Calculated properties

HSE06 on r2SCAN geometries predicts that an In atom (neighbours O at 2.05, 2.13, 2.14, 2.15 and 2.27 Å; nearest metal Ga at 2.99 Å; 3.97 Å from the defect) at an O vacancy holding one H (charge 0; as H on metal; the missing O was bonded to 2 In and 1 Zn; nearest metals In at 1.8 Å, In at 2.0 Å, In at 2.6 Å, Ga at 3.2 Å and Ga at 3.3 Å) in InGaZnO4 (amorphous, quench rate = 270 K/ps) (remark: not checked against measurements; a learned potential made the glass; this method's Ga and In couplings were 30 to 70% too small in two measured radicals; the isotropic part lacks core polarization; this form is never the stable one in HSE06) has a ¹¹⁵In Fermi contact hyperfine coupling of 523 MHz, an A_min(¹¹⁵In) (hyperfine principal value of smallest magnitude) of 487 MHz, a principal ¹¹⁵In hyperfine coupling constant of intermediate magnitude of 489 MHz and a largest-magnitude eigenvalue of the In-115 hyperfine matrix of 593 MHz.